DFT results

- PtCu2 [I4/mmm], (001) surface, 19.6 Å film: DFT (LDA) electronic density of states near the Fermi level (within about 0.2 eV) 0.401 states/eV per atom